r²SCAN with HSE06's shift predicts that Zr-Hf-La-O-N glass (cation ratio Zr:Hf:La = 69:25:6, N/(N+O) = 0.21) (remark: a learned potential made the glass) has a calculated Tauc gap of 3.642 eV and a refractive index at 633 nm of 2.319.